Computed values

When Co<sub>3</sub>Ni<sub>4</sub> (space group I4/mmm) is calculated with r2SCAN, the shear modulus of elasticity is 96 GPa and the Young's modulus E is 251 GPa.
When Mn5GaN2 (space group Cmcm) is calculated with r2SCAN, the shear modulus of elasticity is 89 GPa and the Young's modulus E is 210 GPa.
When SrLa2Te4 (space group I-42d) is calculated with r2SCAN, the shear modulus of elasticity is 25 GPa and the Young's modulus E is 63 GPa.
We ran r2SCAN on Ti<sub>4</sub>Fe<sub>3</sub>Pd<sub>4</sub>Sn<sub>4</sub> (space group P-43m) and found that its shear modulus of elasticity is 51 GPa and its Young's modulus E is 136 GPa.
When AgMn$_{3}$AsTe$_{2}$ (space group Imm2) is calculated with r2SCAN+rVV10, the shear modulus of elasticity is 17 GPa and the Young's modulus E is 42 GPa.
When CrMoO<sub>3</sub> (space group P-3) is calculated with r2SCAN+U, the shear modulus of elasticity is 91 GPa and the Young's modulus E is 239 GPa.
When Fe2IrPt2 (space group I4/mmm) is calculated with r2SCAN, the shear modulus of elasticity is 100 GPa and the Young's modulus E is 264 GPa.
We ran r2SCAN on Mg2FeCoGe2 (space group P-4m2) and found that its shear modulus of elasticity is 48 GPa and its Young's modulus E is 120 GPa.
When Fe<sub>3</sub>Ga<sub>2</sub> (space group I4/mmm) is calculated with r2SCAN, the shear modulus of elasticity is 40 GPa and the Young's modulus E is 110 GPa.
We ran PBEsol on Fe<sub>4</sub>CoBe<sub>20</sub>Al<sub>5</sub> (space group I-4) and found that its shear modulus of elasticity is 142.1 GPa and its Young's modulus E is 328 GPa.
When Mn<sub>2</sub>CuIn (space group F-43m) is calculated with r2SCAN, the shear modulus of elasticity is 30 GPa and the Young's modulus E is 81 GPa.
When VMnB2 (space group Amm2) is calculated with r2SCAN, the shear modulus of elasticity is 208 GPa and the Young's modulus E is 481 GPa.
We ran r2SCAN+rVV10 on TlCuSiTe3 (space group P2221) and found that its shear modulus of elasticity is 19 GPa and its Young's modulus E is 49 GPa.
When FeCoSi (space group P-62m) is calculated with r2SCAN, the shear modulus of elasticity is 102 GPa and the Young's modulus E is 262 GPa.
We ran r2SCAN on TiC<sub>6</sub> (space group R-3m) and found that its shear modulus of elasticity is 166 GPa and its Young's modulus E is 403 GPa.
When Pb2PoS (space group R-3m) is calculated with r2SCAN+rVV10, the shear modulus of elasticity is 27 GPa and the Young's modulus E is 69 GPa.